Heusler Co2MnGa (Fm-3m), (111) surface, ending in half a plane of Mn over Co; r2SCAN; surface energy γ: 2.36 J/m²
CuSeO4 (10-1) surface (#11), terminated by a half layer of Cu, with O beneath; r2SCAN; surface energy γ: 0.46 J/m²
C4H8Li2O8 (012) surface (#2), CHO2-terminated, with LiC2H3O beneath; r2SCAN+rVV10; surface energy γ: 0.71 J/m²
BiSbTe (Pnma), (210) surface, ending in Te over Bi, Sb and Te; r2SCAN+rVV10; surface energy γ: 0.52 J/m²
K2NiF4-type Rb2CdCl4 (101) surface, terminated by a half layer of Cl, with Rb beneath; r2SCAN+rVV10; surface energy γ: 0.30 J/m²
YP3O9 (P21/m), (10-1) surface, ending in 2 O over 2 O; r2SCAN; surface energy γ: 0.94 J/m²
CsTl (001) surface (#70), Cs-terminated, with Cs and 2 Tl beneath; r2SCAN; surface energy γ: 0.23 J/m²
K3CaHP2O8 (C2/m), (100) surface, ending in O over K; r2SCAN; surface energy γ: 0.77 J/m²
RbSn2Br5 (I4/mcm), (001) surface, ending in half a plane of Rb over 2 Br; r2SCAN+rVV10; surface energy γ: 0.24 J/m²
CuAl2-type Zr2Rh (101) surface, Zr-terminated, with Rh beneath; r2SCAN; surface energy γ: 1.82 J/m²
TiIrGe (001) surface (#62), Ti-terminated, with Ge beneath; r2SCAN; surface energy γ: 2.21 J/m²
C6H12Ga4O18P6 (011) surface (#2), terminated by a half layer of O, with O, P, H, GaHO, a half layer of O and C beneath; r2SCAN+rVV10; surface energy γ: 0.94 J/m²
Y5Bi4Se (110) surface (#87), YBi-terminated, with Bi beneath; r2SCAN+rVV10; surface energy γ: 0.99 J/m²
Ba2TiSe4 (P21/m), (10-1) surface, ending in Ba over Se; r2SCAN+rVV10; surface energy γ: 0.38 J/m²
Mg3Ta2O8 (C2/c), (110) surface, ending in 2 O over Mg; r2SCAN; surface energy γ: 0.88 J/m²
half-Heusler YPdBi (100) surface, terminated by a half layer of Pd, with YBi beneath; r2SCAN; surface energy γ: 1.03 J/m²
CdGeAsP (010) surface (#9), CdAs-terminated, with Ge beneath; r2SCAN; surface energy γ: 0.66 J/m²
half-Heusler MnPtSn (100) surface (#216), terminated by a half layer of Pt, with MnSn beneath; r2SCAN; surface energy γ: 1.37 J/m²
VFe2B4 (112) surface (#71), B-terminated, with FeB beneath; r2SCAN; surface energy γ: 2.32 J/m²
BiAsSe (001) surface (#62), Se-terminated, with Bi and As beneath; r2SCAN+rVV10; surface energy γ: 0.56 J/m²
Y2VO5 (001) surface (#15), YO-terminated, with O beneath; r2SCAN+U; surface energy γ: 1.18 J/m²
YAsP4 (10-1) surface (#11), terminated by As (out of YAs), with Y (out of YAs) and 2 P beneath; r2SCAN; surface energy γ: 0.77 J/m²
SrRuO3 (C2221), (010) surface, ending in half a plane of Sr2O2 over 2 O; r2SCAN; surface energy γ: 1.07 J/m²
Ca2PdO4 (110) surface (#55), Ca-terminated, with O and O beneath; r2SCAN; surface energy γ: 1.61 J/m²